Calculations on barium metavanadate (Pbam, no. 55) (lattice fixed to that of BaNb2O6) with HSE06 yield a calculated electronic band gap of 2.84 eV.

Calculations on yttrium niobate (I4_1/amd, no. 141) (strained +4.5% in shear between [100] and [001]) with r2SCAN (remark: without LO-TO splitting) yield a highest Γ-point phonon frequency of 910 1/cm. In experiments on unstrained YNbO4 (M fergusonite (monoclinic), C2/c), the highest zone-centre phonon is 815 cm⁻¹ (powder, Raman-active modes only, Raman spectroscopy).

Calculations on Ba2Sn3O8 (C2/m, no. 12) ((001) in-plane biaxial strain of +1.5%) with HISS yield a minimum optical phonon frequency ω_min at the Γ point (imaginary modes negative) of 101.0 1/cm.

With HSE06, we obtain for CrNi5 (P-62m, no. 189) a net magnetization of 1.29 μ_B/atom.